Computed values

Task: estimate the GGA-PBEsol result for a film, in (001) orientation, of CoFe (around 8 Å thick, {110} surface in the parent cubic setting).
Answer: work function Φ 5.0 eV

Task: estimate the r²SCAN result for a nanosheet of TiPt2S2Se4.
Answer: calculated bandgap energy 0.8 eV

Q: What does r2SCAN+rVV10 give for substitutional phosphorus on the selenium site (PSe) (next to 3 W) in NbWSe4 (space group P-6m2, hexagonal) (x_P = 6.25%)?
A: The lattice constant a is 3.387 Å, the c-axis lattice parameter is 12.87 Å, the ⟨d_NN⟩ (dopant site, 3-fold coordination) is 2.409 Å and the relative variation of the volume per atom is -0.566 %.

Q: What does GGA-PBE give for Sc4InN5 (space group Immm, orthorhombic)?
A: The lattice constant a is 3.230 Å, the unit-cell parameter b is 4.559 Å and the c-axis lattice parameter is 16.09 Å.

Task: estimate the GGA-PBE result for the (11-20) surface of CrN (space group P-6m2) (8.0 Å film).
Answer: DOS near E_F (about ±0.2 eV) 0.692 states/eV per atom, spin polarization ratio near the Fermi energy 6.88 % and maximum spin magnetic moment on a single atom 1.731 Bohr magnetons

Q: What does GGA-PBE give for RuNiGe2 (space group P21)?
A: The volume is 14 Å³ per atom.

Q: What does r²SCAN give for Si5GeN8 (space group I-4, tetragonal)?
A: The lattice constant a is 6.489 Å and the c-axis lattice parameter is 6.532 Å.

Task: estimate the GGA-PBEsol result for substitutional boron on the carbon site (BC) (next to 3 Si and 1 Ti) in TiSiC2 (space group P3m1, trigonal) (x_B = 6.25%).
Answer: cell spin magnetic moment 1 Bohr magnetons and maximum spin magnetic moment on a single atom 0.309 Bohr magnetons